{"formula": "FeSiS3", "sg": "R3c", "xc": "r2SCAN", "total magnetic moment per atom [μB per atom]": 0.00}
{"formula": "Zr2ICl5", "sg": "Amm2", "xc": "r2SCAN+rVV10", "total magnetic moment per atom [μB per atom]": 0.00}
{"formula": "ReU2H6", "sg": "#225", "xc": "PBE", "total magnetic moment per atom [μB per atom]": 0.75}
{"formula": "SnInI3", "sg": "#63", "xc": "r2SCAN", "total magnetic moment per atom [μB per atom]": 0.00}
{"formula": "CuP2", "sg": "#14", "xc": "r2SCAN", "total magnetic moment per atom [μB per atom]": 0.00}
{"formula": "Mo2CrB2H", "sg": "P4/mbm", "xc": "r2SCAN", "total magnetic moment per atom [μB per atom]": 0.00}
{"formula": "Ba4LiAsSe3", "sg": "#194", "xc": "r2SCAN", "total magnetic moment per atom [μB per atom]": 0.00}
{"formula": "SBr4", "sg": "#43", "xc": "r2SCAN+rVV10", "total magnetic moment per atom [μB per atom]": 0.00}